Computed values

Compound & System & Method & Remark & Ruthenium 3d5/2 electron binding energy below the Fermi level after calibration against a single experimental peak [eV] & Ru 3d5/2 CLS relative to the substrate component [eV] & Ru 3d5/2 BE shift from the substrate line (initial-state part only) [eV] & Screening component of the substrate-referenced ruthenium 3d5/2 binding-energy shift [eV] \\
\hline
clean Ru(0001) & surface Ru atom (bonded to 9 Ru, and to C of the adsorbate; level with the adsorbate-free surface's top heavy atom) beside the adsorbed product of the step aniline → NHPh* + H* (aniline dissociates at a bond to H), coverage 0.99 per nm² & r2SCAN ΔSCF on r2SCAN+rVV10 geometries & its lab check passed, but had no case like this; the product may have lower forms & 279.73 & -0.27 & -0.24 & -0.03 \\